Computed values

- orthorhombic Y3Sc4N7 [Immm], C at the N position (CN) (site 3 of 4), on 1 of 14 sublattice sites: PBEsol+SOC (remark: doubtful: the moment doesn't fit the electron count, so bands are partly filled on this k-mesh) total spin magnetic moment of the cell 0.748 μ_B, maximum atom-resolved spin moment 0.197 μ_B, largest absolute orbital contribution to an atom's magnetic moment 0.001 μ_B
- rutile WO2 [P42/mnm], (101) surface, 7.1 Å film: r2SCAN+SOC WF 3.8 eV; vs measured: WO2 (P21/c): work function 4.95 eV
- La3Rh2In3 [P-62m], (10-10) surface, 19.8 Å film: r2SCAN meta-GGA average nearest-neighbour interatomic distance 2.920 Å, extent of the slab's atomic coordinates along the surface normal 18.99 Å, minimum atomic pair distance r_min 2.710 Å
- cubic Ba4As2S [Fd-3m]: HSE06 hybrid DFT effective mass of electrons 0.41 m_e
- orthorhombic SrPb2F6 [Immm]: SevenNet-l3i5+D3(BJ) (machine-learned potential) (remark: without LO-TO splitting) ω_max(Γ) 330 cm-1
- tetragonal K2AuBr4 [P4/mmm], neutral Br antisite on the Au site (BrAu), 28-atom host supercell: DFT-LDA density of states within about 0.4 eV of the Fermi energy 0.332 states/eV per atom
- Sc3Zn4Al2 [C2/m], (010) surface, 4.3 Å film: r2SCAN meta-GGA (remark: doubtful: the cells may differ in a second way, such as a distortion that only some of them made, so their differences needn't come from the stated change) WF 4.2 eV
- trigonal W3MoSe3Te5 [P3m1], vanadium at the W position (next to 6 Se), on 1 of 9 sublattice sites: r2SCAN+rVV10 (remark: doubtful) total spin magnetic moment of the cell 0.241 μ_B, maximum atom-resolved spin moment 0.410 μ_B
- MnPd3Al4 [P4/mmm], Fe substituting for Mn, 1 in 4: r2SCAN meta-GGA (remark: doubtful) ΔE_sub 0.3 eV
- monoclinic Mg3MoN4 [C2/m], (110)-oriented surface, 11.2 Å thick: DFT-LDA E_vac − E_CBM 3.0 eV
- tetragonal Cs2MgBr4 [I4/mmm], (100)-oriented surface, 8.0 Å thick: r2SCAN meta-GGA E_vac − E_CBM 1.6 eV
- trigonal Hf3RhCo2Al3 [P31m], neutral Al antisite on the Co site (AlCo), 27-atom host supercell: r2SCAN meta-GGA mean radial displacement of the defect's first coordination shell (positive outward) 0.099 Å, displacement d_max of the most displaced host atom 0.146 Å
- Hf5TiCo4Li6 [Amm2]: MACE-MPA-0 (machine-learned potential) modulus of rigidity (Hill average) 28.62 GPa, Young's modulus (Voigt–Reuss–Hill average) 76.33 GPa, highest Γ-point phonon frequency of the simulation cell 432.4 cm-1, mixing enthalpy with respect to P-62m Hf3Co2Li3 and P-62m Ti3Co2Li3 3.150 meV per atom, ν_VRH 0.333, v_L (polycrystal) 3.883 km/s
- ScIn3Ga4N8 [Pm], As substituting for N (site 8 of 8), 1 in 16: r2SCAN meta-GGA lattice parameter a 5.920 Å, lattice constant b 3.414 Å, cell length c 10.96 Å, mean distance between the dopant and its 4 nearest neighbours 2.356 Å, ΔV/V (per-atom volumes) 4.360 %
- monoclinic Pd3Au8 [C2/m], (100)-oriented surface, 8.6 Å thick: HISS WF 5.2 eV
- monoclinic Ag7Te3Se [Cm], neutral missing Ag atom (VAg) (site 5 of 5), 33-atom host supercell: OFR2 density of states within about 0.4 eV of the Fermi energy 0.415 states/eV per atom
- tetragonal Zr3S [I-4], (100)-oriented surface, 10.7 Å thick: DFT-LDA (remark: doubtful: it includes the strain energy of another functional's geometry) surface energy γ 1.9 J m-2
- monoclinic RuRhTe4 [P21/c], neutral missing Te atom (VTe) (next to 2 Rh, 1 Ru and 1 Te), 24-atom cell, chemical potentials of the pure elements: DFT (PBEsol) defect formation energy 2.3 eV
- rhombohedral CsAcS2 [R-3m], P at the S position (PS), on 1 of 14 sublattice sites: r2SCAN meta-GGA (remark: doubtful) maximum atom-resolved spin moment 0.663 μ_B
- Sr8MgIn2 [Immm], Al substituting for In, 1 in 6: HSE06 hybrid DFT density of states within about 0.4 eV of the Fermi energy 0.661 states/eV per atom
- orthorhombic BaMg2S3 [Immm]: DFT (PBEsol) ΔH_f -1.7 eV/atom
- α-osmium tetraphosphide, (010)-oriented surface, 18.7 Å thick: HISS ionization potential (IP) 6.1 eV
- Pd3Se8 [R-3]: r2SCAN meta-GGA lattice parameter a 8.880 Å, cell length c 10.40 Å
- orthorhombic Hf3InN [Cmcm], neutral missing Hf atom (VHf) (14-fold site), 30-atom host supercell: DFT (PBEsol) density of states within about 0.4 eV of the Fermi energy 0.533 states/eV per atom